Calculated properties

Crystal, System, Method, Remark, Adsorption energy before reaction (negative if bound) [eV], Reaction energy (from the separated reactants to the separated products) [eV], "Reaction energy (from the separated reactants to the adsorbed products, before desorption) [eV]", Desorption energy of the gaseous product [eV]
low-cristobalite SiO2(101) carrying 4.9 single silanol (≡Si–OH) sites per nm², "etch step (*CH2)SiF3 + HCl(g) → *CH3 + SiClF3(g) (HCl breaking the last Si-C back bond), simulation box with 1.63 nm² in-plane area", RPBE//r2SCAN+rVV10, not checked against measurements, -0.16, -0.79, -0.72, -0.08